We ran DFT-PBE on Fe2MgO4 in Cmcm and found that its largest atomic spin magnetic moment is 3.495 μB. Experimentally, Fe2MgO4 (spinel, Fd-3m) has an ordered moment of 3.89 μB (for Fe, Fe3+ on tetrahedral A site, 14 mol% Mg on A sites, neutron diffraction).
We ran LAK on CuNi in Fdd2 (remark: doubtful: it includes the strain energy of another functional's geometry) and found that its formation energy is 0.1 eV per atom.
We ran PBE0 on ordered Ga0.5In1.5O3 in R3 and found that its calculated energy band gap is 3.7 eV.
When TaWCN in Cm (+4.5% uniaxial strain along [010]) is calculated with LAK (remark: doubtful: it includes the strain energy of another functional's geometry), the strain energy is 22.14 meV atom⁻¹.
We ran PBE+D3(BJ) on ordered GaTe0.5S0.5 in P-6m2 (biaxially strained by -0.75% in the (0001) plane) and found that its calculated energy band gap is 0.0 eV.
We ran DFT (r2SCAN) on ordered Hf0.25Zr0.75O2 in Pmm2 (biaxially strained by +1% in the (010) plane) and found that its strain energy is 1.954 meV atom⁻¹ and its mean in-plane stress (negative in compression) is 2.705 GPa.
We ran PBEsol+D3 on InSb3SeTe5 in Cm (remark: doubtful: it includes the strain energy of another functional's geometry) and found that its formation energy is -0.1 eV per atom.
We ran PET-OMat-S (machine-learned potential) on an isolated sheet of MoReTe4 and found that its formation energy is -0.1 eV per atom.
We ran DFT (LDA) on AsB in P63/mmc and found that its min. optical phonon freq. at Γ (imag. as negative) is 22.45 cm⁻¹.
We ran DFT (LDA) on InLi2Tl in F-43m and found that its electronic density of states near the Fermi level (within about 0.2 eV) is 0.247 states/eV per atom and its mean magnitude of the group velocity on the Fermi surface is 7.325 10⁵ m/s.
We ran DFT-PBEsol on B1 AlN (biaxially strained by -1% in the (001) plane) and found that its min. optical phonon freq. at Γ (imag. as negative) is 446.6 cm⁻¹.
We ran DFT-PBEsol on FeMnNi in I4mm (remark: doubtful) and found that its volume is 10 Å³/atom.
When Fe2Co2Pd3Ni in P2/m (+1.6% biaxial strain in the (001) plane) is calculated with EAM (force field), the volume is 13 Å³/atom.
We ran DFT-PBEsol on ReSSe in P-6m2 (on the lattice of WSSe) and found that its electronic density of states near the Fermi level (within about 0.2 eV) is 0.879 states/eV per atom, its DOS spin polarization near E_F is 6.74 % and its largest atomic spin magnetic moment is 0.138 μB.
We ran DFT-PBEsol on HfO2 in Pca21 (+0.8% biaxial strain in the (010) plane) and found that its CBM effective mass is 1.72 mₑ.
When an isolated sheet of Bi2OSe2 (keeping the Bi2OS2 lattice) is calculated with DFT-PBEsol, the electron affinity (EA) is 4.0 eV.
When CuAu-ordered Ga2AsSb in P-4m2 (Pm order with 67% unlike pairs) is calculated with PET-MAD-S 1.6 (machine-learned potential), the energy difference ΔE with respect to the R3m ordered configuration is -3.992 meV atom⁻¹.
We ran DFT-PBE on HfS2 in Fm-3m and found that its volume is 20 Å³/atom.
When I2MgO6 in P3 is calculated with PBE+D3(BJ), the lattice constant a is 5.587 angstrom, the c lattice constant is 4.706 angstrom, the mass density is 4.883 g/cm^3, the average nearest-neighbor distance is 1.868 angstrom, the distance from oxygen to the closest atom in its first coordination shell is 1.837 angstrom and the maximum first-shell O–neighbour separation r_max is 2.083 angstrom.
When a sheet of LiGaCl4 is calculated with SevenNet-l3i5 (machine-learned potential), the min. optical phonon freq. at Γ (imag. as negative) is 61.49 cm⁻¹.
When ScCuSTe in Pmm2 (-3% uniaxial strain along [001]) is calculated with DFT-PBEsol, the min. optical phonon freq. at Γ (imag. as negative) is 84.04 cm⁻¹.
We ran PET-MAD-S 1.6 (machine-learned potential) on ordered Cd0.8Mg0.2Te in R3m and found that its c44 is 8.33 GPa, its Poisson's ratio ν_H in the Hill approximation is 0.378, its polycrystalline longitudinal sound velocity is 3.072 km s⁻¹, its transverse acoustic velocity v_T in polycrystalline form is 1.360 km s⁻¹ and its Debye temperature from elastic constants is 139.9 K.
When an isolated sheet of ITl is calculated with MACE-MPA-0 (machine-learned potential), the min. optical phonon freq. at Γ (imag. as negative) is 23.46 cm⁻¹.
We ran HSE06@PBE on 2H-AgGaO2 in P63/mmc (biaxially strained by -2.4% in the (0001) plane) and found that its calculated energy band gap is 1.8 eV. When unstrained AgGaO2 (α, R-3m) is measured, the band gap is 2.4 eV.
We ran SevenNet-l3i5 (machine-learned potential) on Ge2NbSi2Ti in C2 and found that its min. optical phonon freq. at Γ (imag. as negative) is 122.9 cm⁻¹.
We ran DFT-PBEsol on Co3PdSi4 in R3 (pressure: 12 GPa) and found that its electronic density of states near the Fermi level (within about 0.2 eV) is 0.403 states/eV per atom.
We ran hybrid DFT (HSE06) on NiO4W in P2/c (AFM, alternating (100) planes) and found that its calculated energy band gap is 3.8 eV. Experimentally, NiO4W (wolframite, P2/c) has a band gap of 2.97 eV.
We ran optB88-vdW on SbSe4V in P-6m2 (remark: doubtful) and found that its N(E_F) is 0.355 states/eV per atom.
We ran DFT (r2SCAN) on an isolated sheet of ordered Sn0.5Ge0.5Se (uniaxial strain ε_xx = +2%, x ∥ shortest lattice vector) (remark: doubtful: it relaxed to a cell whose proportions differ from the given one's by over 8%) and found that its electron affinity (EA) is 3.6 eV.
We ran PET-OMat-S (machine-learned potential) on HfMoN2 in P-6m2 (remark: without LO-TO splitting) and found that its highest optical phonon frequency at Γ is 561 cm⁻¹.
When MoRh in R-3m is calculated with DFT-PBE, the volume is 15 Å³/atom.
When CoMnV2O7 in C2 (+3% uniaxial strain along [010]) is calculated with MACE-MPA-0 (machine-learned potential), the strain energy is 2.707 meV atom⁻¹ and the uniaxial stress σ (positive in tension) is 2.286 GPa.